Simulation summary

crystal & symmetry & system & experiment & method & remark & electron affinity [eV] \\
\hline
lithium silver carbide (LiAgC2) & P-6m2 & (11-20) surface, 9.4 Å thick film & - & r2SCAN+rVV10 & - & 4.30 \\
gallium aluminum selenide (GaAlSe3) & R3c & (11-20) surface, 12.9 Å thick film & - & LDA & doubtful: the cells may differ in a second way, such as a distortion that only some of them made, so their differences needn't come from the stated change & 5.29 \\
FrNa2SbS4 & I-42m & (100) surface, 7.3 Å film & - & r2SCAN+rVV10 & - & 3.39 \\
RbIO3 & Pmn21 & (110) surface, 10.9 Å film & - & r2SCAN & - & 2.35 \\
lithium thallium chloride (Li2TlCl3) & - & (010)-oriented slab, thickness t ≈ 8 Å (ordered-cell indices), Cs substitution at the outermost Tl sites & - & HSE06 & - & 1.21 \\
SrTeO4 & P2/c & (010) surface, 18.1 Å film & - & PBEsol & - & 3.89 \\
gold bismuth oxide (AuBiO2) & P2_1/m & (010) surface, 10.9 Å thick film & - & r2SCAN+D3(BJ) & - & 3.43 \\
RbLiCl2 & P4/nmm & (100) surface, 11.8 Å film & - & WC & - & 1.52 \\
LaAt3 & - & nanosheet & - & LDA & - & 3.99 \\
MgTeMoO6 & - & nanosheet & - & PBEsol & - & 4.83 \\
BaGaAl & P4/nmm & (100) surface, 4.4 Å film & - & SCAN+rVV10 & - & 2.58 \\
potassium sodium mercury arsenide (K2Na2HgAs2) & R-3m & (11-20) surface, 13.3 Å thick film & - & PBEsol & - & 2.74 \\
SrTlO2Br(010) & P2_1/m & 8.7 Å thick film & - & PBEsol+D3(BJ) & - & 3.53 \\
molybdenum nitride (Mo2N3) & Cm & (010) surface, 8.5 Å thick film & - & HISS & - & 4.14 \\
magnesium mercury selenide (MgHg4Se5) & I-4m2 & (100) surface, 8.7 Å thick film & - & N12-SX & - & 4.28 \\
La3Ti2N6 & - & (101) film, about 8 Å thick (on the ordered crystal's own axes), with V for the outermost Ti & - & HSE06 & - & 3.03 \\
hafnium zirconium sulfide (HfZrS4) & - & neutral Zr monovacancy (V_Zr) in a sheet, 24-site supercell & - & HSE06 & - & 4.97 \\
Cs-Pd-Bi compound Cs2PdBi2 & Cmcm & (010) surface, 7.6 Å thick film & - & r2SCAN+D3(BJ) & - & 1.61 \\
magnesium lanthanum manganese oxide (MgLa2MnO6) & R-3 & (11-20) surface, 5.5 Å thick film & - & PBEsol & - & 4.37 \\
double perovskite strontium copper tungstate(100) & - & 5.4 Å thick film & - & HSE06 & - & 3.91 \\
In2GaPSb2(11-20) & P3m1 & 4.4 Å thick film & - & PBEsol & - & 3.74 \\
calcium hafnate(11-20) & R-3 & 8.3 Å thick film & - & r2SCAN & - & 1.96 \\
Te & P212121 & (010) surface, 17.0 Å film & Te (P3121): electron affinity = 4.6 eV & PBEsol & - & 4.37 \\
CdZn3Se3Te & P3m1 & (11-20) surface, 10.3 Å film & - & HSE06 & - & 3.59 \\